Compound  Case  Functional  Remark  Result
pristine W(110)  surface W atom (bonded to H and 10 W, and to C of the adsorbate; level with the adsorbate-free surface's top heavy atom) beside intact adsorbed (benzene)(1,3-cyclohexadiene)ruthenium, surface concentration Γ = 0.88 nm⁻²  r2SCAN on r2SCAN+rVV10 geometries  partly dissociated, with a bond stretched by over 18%  Bader charge on W in the ground state 0.18 e; Bader charge on core-ionised W, counting the hole's positive charge -0.42 e
pristine Rh(111)  W atom (in Cl3W; bonded to 3 Cl, and to 4 Rh of the surface) of the adsorbed product of the step WCl4* → WCl3* + Cl* (earlier: WCl5 dissociates at its bond to Cl), surface concentration Γ = 1.01 nm⁻²  r2SCAN on r2SCAN+rVV10 geometries  the product may have lower forms  Bader charge on W in the ground state 1.56 e; Bader charge on core-ionised W, counting the hole's positive charge 1.11 e; adsorbate Bader electron gain in the core-hole state (overstates charge transfer) 1.30